{"compound": "niobium gallium carbide MAX phase", "space_group": "P6₃/mmc", "system": "[0001] axis strained uniaxially by +0.5%", "method": "DFT-PBEsol", "volume per atom [Å³ per atom]": 14}
{"compound": "Ag3 As1 Se3", "space_group": "R3c", "system": "ε_biax = +1.5% in the (0001) plane, all other strains zero", "method": "DFT-r2SCAN", "mean nearest-neighbour (NN) spacing [Å]": 2.496, "smallest first-neighbour distance of silver [Å]": 2.572, "maximum distance from Ag to its first-shell neighbors [Å]": 2.841}
{"compound": "Be6 Cd2 S5 Te3", "space_group": "P3m1", "method": "DFT-PBEsol", "formation energy [eV per atom]": -0.5}
{"compound": "Fe1 Ga1 Ti1", "space_group": "I4mm", "system": "in the unit cell of VFeGa", "method": "DFT-HSE06", "elastic constant C13 [GPa]": 202.8, "elastic constant C33 [GPa]": 295.3, "elastic constant C44 [GPa]": 96.12, "Poisson's ratio (Voigt–Reuss–Hill average)": 0.323, "speed of sound (longitudinal, polycrystalline) [km/s]": 6.917, "transverse elastic wave velocity in the polycrystal [km/s]": 3.535}
{"compound": "Ir4 Mn1", "space_group": "C2/m", "system": "at 2 gigapascals", "method": "DFT-PBEsol", "a-axis length [Å]": 4.653, "b-axis length [Å]": 2.685, "lattice constant c [Å]": 10.94, "volumetric mass density [g cm⁻³]": 20.23, "mean nearest-neighbour (NN) spacing [Å]": 2.615, "smallest first-neighbour distance of manganese [Å]": 2.568}
{"compound": "Ir2 Ta1", "space_group": "P6₄22", "method": "rVV10", "remark": "doubtful: it includes the strain energy of another functional's geometry", "formation energy [eV per atom]": -0.4}
{"compound": "CaBiSe2F", "space_group": "P4/nmm", "method": "MS2", "remark": "doubtful: it includes the strain energy of another functional's geometry", "formation energy [eV per atom]": -1.8}
{"compound": "C4 Nb2 W1 Zr1", "space_group": "R3m", "method": "PET-OMAD-S (machine-learned potential)", "elastic constant C44 [GPa]": 184.5, "Poisson's ratio (Voigt–Reuss–Hill average)": 0.275, "speed of sound (longitudinal, polycrystalline) [km/s]": 7.066, "transverse elastic wave velocity in the polycrystal [km/s]": 3.935, "Debye characteristic temperature from elastic data [K]": 583.6}